{"formula": "polar orthorhombic (Pca21) Hf₀.₅Zr₀.₅O₂ with Ag on 6.25% of the cation sites and compensating vacancies on 4.69% of the O sites", "case": "0 GPa, Hf₁₅Zr₁₅Ag₂O₆₁ quasirandom supercell, single configuration, single domain, 1-axis on the long axis, 3-axis on the polarization vector as defined from cubic fluorite", "xc": "r²SCAN+rVV10", "remark": "functionals disagree widely", "clamped-ion contribution to the piezoelectric constant e33 [C/m2]": 0.50, "e33^int [C/m2]": -1.03}
{"formula": "Ca,Ta-codoped polar orthorhombic HfO₂ (Pca2₁) with 3.12% Ca and 6.25% Ta on the cation sites", "case": "0 GPa, Hf₂₉Ta₂CaO₆₄ quasirandom supercell, single configuration, single domain, 1-axis on the long axis, 3-axis on the polarization vector as defined from cubic fluorite", "xc": "r²SCAN+rVV10", "clamped-ion contribution to the piezoelectric constant e33 [C/m2]": 0.62, "e33^int [C/m2]": -1.99, "clamped-ion elastic constant C33 [GPa]": 452}
{"formula": "Sc,Mo-codoped polar orthorhombic ZrO₂ (Pca2₁) with 12.5% Sc and 6.25% Mo on the cation sites", "case": "0 GPa, Zr₂₆Sc₄Mo₂O₆₄ quasirandom supercell, single configuration, single domain, 1-axis on the long axis, 3-axis on the polarization vector as defined from cubic fluorite", "xc": "r²SCAN+rVV10", "clamped-ion contribution to the piezoelectric constant e33 [C/m2]": 0.64, "e33^int [C/m2]": -2.64, "clamped-ion elastic constant C33 [GPa]": 426}
{"formula": "wurtzite-type ZnO with cadmium substituted on 8.33% of the cation sites", "case": "(0001) thin film under -2% biaxial strain, one quasirandom Zn₄₄Cd₄O₄₈ supercell, monodomain state", "xc": "r²SCAN+rVV10", "clamped-ion contribution to the piezoelectric constant e33 [C/m2]": -0.72, "e33^int [C/m2]": 1.85, "clamped-ion elastic constant C33 [GPa]": 336}